formula; system; functional; remark; mean length of the bonds involved in the stretch [Å]
α-cristobalite SiO2(101) with a single-silanol density of 4.9 nm⁻²; band of the O-H stretch of hydrogen-bonded OH bonded to Si (one mode per cell) at the reacting site after the step O-SiMe3* + InMe3 → O-InMe2* + SiMe4 (earlier: SiMe3(NMe2) binds at O-H and loses NMe2 as HNMe2), 1.6 nm² cell; DFT-PBEsol; "another conformer than in r2SCAN+rVV10; the product may have lower forms"; 1.003